Q: What does PBEsol ΔSCF on r2SCAN+rVV10 geometries give for a C atom (in C13H17HfO; bonded to H, 2 C and Hf; one of 8 alike) of the adsorbed product of the step O-H* + Hf(MeCp)2Me(OMe) → O-Hf(MeCp)2(OMe)* + CH4 on α-cristobalite SiO2(101) with 4.9 single silanols per nm² (coverage 0.61 per nm²) (remark: its lab check passed, but had no case like this; the product may have lower forms)?
A: The C 1s XPS peak position on a binding-energy scale zeroed at the adsorbate-free surface's vacuum level and calibrated with one measured line is 290.16 eV.

Q: What does r2SCAN+rVV10 give for a supported Ti_5 cluster on bare ZrN(100) (unreacted with the surface) (remark: this method missed its lab check)?
A: The energy of the heaped or upright form less the flat-lying form is 0.25 eV.

Task: estimate the GGA-PBEsol result for the band of the torsion of NH2 bonded to Ga (mixed with the Ga-N stretch of NH2 bonded to Ga; the 2nd highest in wavenumber of 4 such; 2 modes per cell) on GaN(0001) surface with 75% of the surface Ga sites terminated by NH₂ and 25% by NH₃ (cell covering 1.0 square nanometres) (remark: not checked against measurements; the slab has an unscreened polarization field; rough, from few k-points).
Answer: in-plane infrared intensity I_x + I_y per cell 67 km/mol

Task: estimate the GGA-PBEsol result for hcp Mg (remark: not checked against measurements).
Answer: ħ²ω_p² (Drude, E ∥ a) 57.2 eV² and c-axis Drude plasma energy squared 66.4 eV²

Q: What does r2SCAN+rVV10 give for Y-substituted polar orthorhombic ZrO₂ with Y on 6.25% of cation sites and 1.56% of the O sites vacant to compensate it ((001) film, +3% biaxial strain, one Zr₃₀Y₂O₆₃ SQS) (remark: not checked against measurements)?
A: The computed E_gap (counting any defect levels) is 3.74 eV.

Task: estimate the RPBE//rev-vdW-DF2 result for BF adsorbed on Mo(321) (remark: the same calculation in rev-vdW-DF2 missed its lab check).
Answer: ΔE_form with BH₃, HF and H₂ gases as the energy reference -2.35 eV

Q: What does r²SCAN give for the bcc W(110) / Mo-terminated A15 Mo3Si(001) junction (bottom-to-top order, 20:6 surface-cell match, maximum strain 1.7%, 10° twist between close-packed rows of successive crystals) (remark: an idealized interface; a lower structure may exist)?
A: The interface interlayer spacing, W below, Mo₃Si above is 0.25 Å, the minimum W–Si distance across the lower W/upper Mo₃Si interface is 2.55 Å and the minimum W–Mo distance across the lower W/upper Mo₃Si interface is 2.55 Å.

Task: estimate the HSE06-D3(BJ)//r2SCAN+rVV10 result for the reaction Si-H* + GaMe3 → Si-GaMe2* + CH4 (ligand exchange on a hydrogen-ended surface) on Si(100)-(2×1), with one H on each dimer atom (1.18 nm² cell) (remark: not checked against measurements).
Answer: E_ads of the unreacted molecule (negative = bound) -0.55 eV, reaction energy ΔE, separated reactants → separated products -1.07 eV, reaction energy from separated reactants to adsorbed products, before desorption -1.24 eV and ΔE_des of the gaseous product 0.17 eV

Task: estimate the scalar-relativistic PBE0 result for an isolated neutral Y–Re atom pair (head-on approach along the lowest potential curve found, at the stated c.m. energy) (remark: not checked against measurements).
Answer: turning-point distance for a collision energy of 300 eV 0.939 Å, turning-point distance for a collision energy of 1000 eV 0.702 Å and turning-point distance for a collision energy of 3000 eV 0.517 Å

Q: What does r2SCAN+rVV10 with HSE06 band edges give for a fluorine-on-tellurium substitution (F_{Te}) in rhombohedral Sb₂Te₃ (Wyckoff site 3a, coordination number 6 with Sb ligands, mean distance 3.16 Å, each chemical potential equal to the energy per atom of the pure element) (remark: an unsure finite-size correction; not checked against measurements)?
A: The ΔH_f (E_F = E_VBM + E_g/2) is -1.89 eV and the q minimizing the formation energy E_f(q) at E_F = E_g/2 above the VBM is 1 e.

Task: estimate the transition-state theory on optB88-vdW//r2SCAN+rVV10 result for the reaction C7H5O2* + H* → C6H6 + CO2* at a full inhibitor layer of benzoic acid (bound by PhCOOH + NH2* → C7H5O2* + NH3; 4.3 per nm²) on a-Si₃N₄ with 4.3 NH₂/nm² and 4.3 NH/nm² (cell footprint 1.16 nm²) (remark: r2SCAN+rVV10 missed its lab check on layers' densities and losses; its edge-sharing tetrahedra may be unusually reactive; one patch of a glass that a learned potential made; the slab has a lower form; with estimated vibrations).
Answer: log10 k_fwd (k_fwd in s⁻¹) at 250 °C -21.5

Q: What does r2SCAN-D4//ωB97X-D3(BJ) give for the gas-phase dissociative electron attachment e⁻ + FeH2(CO) → FeH(CO) + H⁻ (remark: not checked against measurements; a ground state's spin is unsure)?
A: The thermodynamic threshold energy at 0 K is 0.92 eV.

Q: What does ωB97M-V without VV10//ωB97X-D3(BJ) give for gaseous SnMe2(OMe)2 (name: dimethoxodimethyltin) (remark: not checked against measurements)?
A: The orientationally averaged static electronic polarizability is 14.4 Å3.

Q: What does LC-ωPBE-D3(BJ)/SMD//B3LYP-D4 give for the aqueous cleavage of the Si-Si bond of Si(OH)-Si across the dimer of a nine-atom cage cut from Si(100) and capped with H (a cluster model of silicon) by F⁻ (3 further explicit waters, etchant at 1 mol/L, associative path) (remark: this method missed its lab check; the change with temperature is unreliable)?
A: The per-bond log10 TST rate (rate in s⁻¹) for 1 M etchant at T = 80 °C is -0.5.

Task: estimate the HSE06-D3//r2SCAN+rVV10 result for CoCp(CO)2 adsorbed on amorphous InGaZnO4 with 6.9 OH per nm² (molecularly adsorbed at 0.86 per nm²) (remark: not checked against measurements; one small patch, and a learned potential made the glass; the surface is metastable, as it has a lower form).
Answer: binding energy to the surface (negative if bound) -0.91 eV

Q: What does ωB97X-D3(BJ) give for an intermediate in the mechanism of Ir(SiH₃)(CO)₃ + HCl formation from IrCl(CO)₃ + SiH₄ by vapor-phase silylation (singlet, containing the reactant's Ir–Cl bond and the product's Ir–Si bond but no other reacting bond)?
A: The r_Ir–Cl (bond cleaved in the reaction) is 2.38 Å, the Mayer bond order of the Ir–Cl bond broken in the reaction is 0.69, the r_H–Si (bond cleaved in the reaction) is 2.64 Å, the Mayer bond order of the H–Si bond broken in the reaction is 0.10, the d(Ir–Si) for the bond formed by the reaction is 2.41 Å and the Mayer bond order for the iridium–silicon bond established in the course of the reaction is 0.74.

Q: What does HSE06 on r2SCAN geometries give for SiGe (F-43m) with Sn on 1.56% of the Ge sites (3.7×10²⁰ cm⁻³) (ordered alloy, periodic array of neutral dopants, at the undoped r2SCAN lattice, no spin-orbit coupling) (remark: not checked against measurements)?
A: The zone-folding-corrected conduction-band group velocity relative to the undoped band's, at the Fermi level that one electron per dopant would give is 1, the conduction-band spectral weight after unfolding, at the energy one electron per impurity atom would reach is 99 %, the Sn character of the conduction band at the Fermi level corresponding to one electron per dopant is 0.9 % and the site-projected conduction-band weight (replaced atom, before doping, at the level reached with one electron per dopant) is 0.8 %.

Task: estimate the ωB97M-V without VV10//ωB97X-D3(BJ) result for gaseous Ta(CF3)Cl4 (name: tetrachloro(trifluoromethyl)tantalum) (remark: not checked against measurements).
Answer: orientationally averaged static electronic polarizability 17.3 Å3

Q: What does r2SCAN on r2SCAN+rVV10 geometries give for a surface Ru atom (bonded to 6 Al and 4 Ru, and to C and Mg of the adsorbate; 0.2 Å above the adsorbate-free surface's top heavy atom; one of 2 alike) beside intact adsorbed MgCp2 on pristine RuAl(110) (adsorbed at an areal density of 1.00/nm²) (remark: partly dissociated, with a bond stretched by over 18%; at best metastable, as a reacted form is lower)?
A: The ground-state Bader charge of Ru is -1.70 e and the Bader charge on Ru in the core-hole state, including the charge of the hole is -1.53 e.

Q: What does r2SCAN + a Boltzmann size-effect model give for CsCl-type AlRh ((001) single crystal, in-plane transport perpendicular to [100], fully diffuse surface scattering (p = 0)) (remark: not checked against measurements; its bulk resistivity comes from a calculation that missed its lab check)?
A: The resistivity at 295 K for a film thickness of 5 nm is 32.9 μΩ·cm, the resistivity at 295 K for a film thickness of 10 nm is 19.4 μΩ·cm and the resistivity at 295 K for a film thickness of 20 nm is 12.0 μΩ·cm.

Q: What does transition-state theory on ωB97M-V//r2SCAN+rVV10 give for (2,4-dimethylpentadienyl)(ethylcyclopentadienyl)ruthenium adsorbed on a-Ta₂O₅ (4.7 OH/nm²) (cell footprint 1.27 nm²) (remark: not checked against measurements; one patch of a glass that a learned potential made; the slab has a lower form)?
A: The Arrhenius activation energy E_a,des for desorption of the intact molecule, T = 250 °C is 1.44 eV, the log10 of the molecular desorption rate constant in s⁻¹ at 150 °C is 1.5, the log10 of the molecular desorption rate constant in s⁻¹ at 250 °C is 4.9, the log10 of the molecular desorption rate constant in s⁻¹ at 350 °C is 7.1 and the log10 of the molecular desorption rate constant in s⁻¹ at 450 °C is 8.7.

Task: estimate the rev-vdW-DF2 result for an adlayer of tmm on Ru/Si-terminated CsCl-type RuSi(110) (0.97 nm² cell, tmm: trimethylenemethane) (remark: not checked against measurements).
Answer: mean formation energy per adsorbate at 1.0 per nm², against CH₄(g) and H₂(g) 3.47 eV, mean formation energy per adsorbate at 2.1 per nm², against CH₄(g) and H₂(g) 3.51 eV, mean formation energy per adsorbate at 3.1 per nm², against CH₄(g) and H₂(g) 3.68 eV, mean formation energy per adsorbate at 4.1 per nm², against CH₄(g) and H₂(g) 4.20 eV and mean formation energy per adsorbate at 5.1 per nm², against CH₄(g) and H₂(g) 4.73 eV

Task: estimate the r2SCAN+rVV10 result for an unsupported (100) nanosheet comprising 8 cationic layers of orthorhombic Pbcn-Hf₀.₅Zr₀.₅O₂ (indices defined for lattice constants 4.9, 5.7, 5.2 Å, hafnium and zirconium occupying alternate planes, nothing adsorbed) (remark: not checked against measurements; the k-mesh can miss a band edge).
Answer: energy from the valence band maximum to the vacuum level (average of both surfaces) 7.59 eV, χ (mean of both faces) 3.02 eV and computed E_gap (counting any surface states) 4.58 eV

Q: What does r2SCAN with semicore states give for a Zn atom (bonded to 4 O at 1.94 to 2.15 Å) in amorphous oxide with a metal composition of In:Ga:Zn = 1:1:4 (quenched structure 4, no defects) (remark: such values missed their lab check; a learned potential made the glass; the sign means little, as η is near 1)?
A: The ⁶⁷Zn NMR quadrupolar coupling parameter C_Q is -24.3 MHz.